Calculated properties

We ran r²SCAN+rVV10 on tetragonal SnBiO₂Br (I4mm) and found that its volume is 19.9 Å³ per atom.

When cubic PdIn (Pm3̄m) (uniaxial strain ∥ [110]: +0.8%) is calculated with mBEEF, the volume is 17.3 Å³ per atom.

When orthorhombic WRuIr₂ (Amm2) is calculated with rev-vdW-DF2, the volume is 14.4 Å³ per atom.

When TiCoAl5 (P4/mmm) is calculated with HSE06, the volume is 15.0 Å³ per atom.